DFT results

- CuLa₂LiO₄ (P4/mmm, #123): DFT (r2SCAN) static dielectric constant κ 29.1
- Li2CrO2F (P-3m1): r²SCAN+U magnetization M 0.00 μ_B/atom
- NiZrP (Pnma, #62): DFT (r2SCAN) atomic volume 14.1 Å^3/atom
- Zr₂PTe₂ (P-3m1, #164): optB86b-vdW heat of formation -1.16 eV/atom